DFT results

r2SCAN+rVV10 run on TlIrH2Cl8 (space group P-1, no. 2) finished: ηQ(Tl) = 0.32, electric field gradient (EFG) Vzz at iridium nuclei = -15.5 ×10²¹ V/m², ηQ(Ir) = 0.06, Ir quadrupolar coupling constant CQ (absolute value) = 306 MHz, position of the highest-frequency peak in the iridium NQR spectrum = 153 MHz
r2SCAN meta-GGA run on MoCoIr2 (space group Cmcm, no. 63) finished: ηQ(Mo) = 0.39
r2SCAN meta-GGA run on Ba2Pd6AuP (space group C2/m, no. 12) finished: ηQ(Ba) = 0.27, electric field gradient (EFG) Vzz at gold nuclei = -48.0 ×10²¹ V/m², ηQ(Au) = 0.22
r2SCAN+rVV10 run on Sn2GeSe3 (space group Immm), 119Sn Mössbauer spectrum finished: ηQ(Sn) = 0.13
r2SCAN meta-GGA run on SrPtGeSi2 (space group I4mm) finished: ηQ(Si) = 0.16
r2SCAN meta-GGA run on MnIr3 (space group Pmmn, no. 59) finished: ηQ(Mn) = 0.28
r2SCAN meta-GGA run on Hf3PtAl3Ge2 (space group P-62m) finished: ηQ(Hf) = 0.52, electric field gradient (EFG) Vzz at platinum nuclei = -5.64 ×10²¹ V/m², ηQ(Pt) = 0.00
r2SCAN meta-GGA run on La2Au2Ga (space group P4/mbm, no. 127) finished: ηQ(La) = 0.30, electric field gradient (EFG) Vzz at gold nuclei = 25.4 ×10²¹ V/m², ηQ(Au) = 0.13
r2SCAN meta-GGA run on RuPd2Pt9 (space group P4/mmm, no. 123) finished: ηQ(Ru) = 0.16
r2SCAN meta-GGA run on Y2Au5Al8Si2 (space group Cmmm, no. 65) finished: ηQ(Si) = 0.56
r2SCAN meta-GGA run on CaSn3S4 (space group Cmmm, no. 65) finished: ηQ(Ca) = 0.41
r2SCAN meta-GGA run on Ce3RhPt2InPb2 (space group Amm2, no. 38) finished: ηQ(Rh) = 0.66, electric field gradient (EFG) Vzz at platinum nuclei = 42.6 ×10²¹ V/m², ηQ(Pt) = 0.29, electric field gradient (EFG) Vzz at indium nuclei = -2.53 ×10²¹ V/m², ηQ(In) = 0.59
r2SCAN meta-GGA run on Fe2IrPt5 (space group Pbam, no. 55) finished: ηQ(Fe) = 0.78, electric field gradient (EFG) Vzz at iridium nuclei = -5.84 ×10²¹ V/m², ηQ(Ir) = 0.20, Ir quadrupolar coupling constant CQ (absolute value) = 115 MHz, position of the highest-frequency peak in the iridium NQR spectrum = 58.0 MHz
r2SCAN meta-GGA run on TiTaPt2 (space group Cmmm, no. 65) finished: ηQ(Ta) = 0.46
r2SCAN meta-GGA run on La2CoCuAu (space group Cmcm) finished: ηQ(La) = 0.37, ηQ(Co) = 0.22
r2SCAN meta-GGA run on Ag4Au5 (space group I4/mmm, no. 139) finished: ηQ(Ag) = 0.19